Simulation summary

SiH3Cl* dissociation to SiH2Cl* and H* on the Co/Si-terminated CoSi(100) surface at a preadsorbed PF3 coverage of 4.3 nm⁻², supercell area of 1.17 nm²
functional: harmonic transition-state theory on optB88-vdW//rev-vdW-DF2
remark: the same calculation in rev-vdW-DF2 missed its lab check on clean surfaces' barriers; it may split as it lands
log10 k_fwd (s⁻¹) at 200 °C: 11.5
log10 k_fwd (s⁻¹) at 300 °C: 11.7
log10 k_fwd (s⁻¹) at 400 °C: 11.9

Ir(hfac)(CO)2* → Ir(CF3C(O)CC(CF3)O)(CO)2* + H* on Ir(211) with 4.4 Al atoms nm⁻² preadsorbed, 1.82 nm² cell, hfac: hexafluoroacetylacetonate
functional: r2SCAN+rVV10//rev-vdW-DF2
remark: the same calculation in rev-vdW-DF2 missed its lab check on clean surfaces' barriers; the barrier may be too high, as the path starts above the reactants' lowest state
TS energy vs. gas-phase reactant: -4.99 eV

silicon (100) surface in the 2×1 reconstruction with one fluorine atom at each end of every dimer, etch step (*Si)2(*SiF)SiF + F2(g) → (*Si)(*SiF)SiF2 + *SiF (F2 breaking the Si-Si back bond; doped with P; P in place of a subsurface Si, two bonds from the site), cell area 1.18 nm²
functional: r2SCAN+rVV10
remark: a state is metallic, and so sensitive to the k-mesh; for very heavy doping, and the dopant's effect is uncertain by about 0.1 eV; its k-points omit Γ, so the gap may be too wide
calculated thin-slab E_gap incl. surface states after reaction and desorption of any volatile product: 0.05 eV

HfO2 (Pca21), Ti on Hf's site next to interstitial H, charge 0, spin 1/2, about C1 symmetry, nucleus: O with 1 Ti at 2.09 Å and 3 Hf at 2.11 to 2.21 Å, 2.09 Å from the atom with the most spin
functional: DD-PBE0 on HSE06 geometries
remark: the electron may be partly the host's own
isotropic hyperfine parameter a for ¹⁷O: 2.44 MHz
axial component of the ¹⁷O hyperfine tensor, (A∥ − A_iso)/2: -1.62 MHz
nuclear quadrupole coupling constant of ¹⁷O: -1.37 MHz
Voronoi atomic spin population ρ: 0.007 electrons

alpha-Al2O3 (R-3c), Na on Al's site, charge -1, spin 1/2, about C1 symmetry
functional: DD-PBE0 on HSE06 geometries
total net spin on aluminum atoms: -0.02 electrons
total net spin on sodium atoms: 0.01 electrons
total net spin on oxygen atoms: 1.00 electrons

AlH3(N(CH3)3) adsorbed on Al-terminated Al3Ti(110) precovered with 3.6 N(CH3)2 per nm², 1.4 nm² cell
functional: r2SCAN+rVV10//rev-vdW-DF2
remark: the same calculation in rev-vdW-DF2 missed its lab check on clean surfaces; an adsorbed state may be short-lived; it may split as it lands; it binds differently on the clean surface
change in adsorption energy relative to the clean surface (positive = weaker binding): 1.14 eV

breaking of the Ge-O bond in a cluster model of GeO, Ge(OH)-OGeOH, on reaction with HCl in the aqueous phase, associative route in 1 M pre-associated etchant with 3 extra explicit solvent waters
functional: r2SCAN-D4/SMD//B3LYP-D4
remark: this method missed its lab check
overall free-energy barrier ΔG‡ (25 °C, largest climb from the reactants or any earlier minimum): 26.9 kJ/mol
log10 of the Eyring rate constant per bond (s⁻¹) at 25 °C and 1 M preassociated etchant: 8.1

β-Si3N4(0001) with 6.0 NH2 and 6.0 NH per nm², band of the Si-N stretch of NH2 bonded to Hf and Si (mixed with the motion of the slab's own bonds; 5 modes per cell) at the reacting site before the step N-HfCl3* + N2H4 → N-HfCl2(NHNH2)* + HCl (earlier: HfCl4 binds at N-H and loses Cl as HCl), 1.5 nm² cell
functional: PBEsol
remark: not checked against measurements; rough, from few k-points
infrared band strength per cell, summed over the two in-plane axes: 980 km/mol